First-principles data

Crystal  Space group  System  Theory  Remark  Highest Γ-point phonon frequency [cm-1]
cubic Ni4RhTa  F-43m  ε_biax = -1.5% in the (001) plane  SevenNet-0 (machine-learned potential)  without LO-TO splitting  412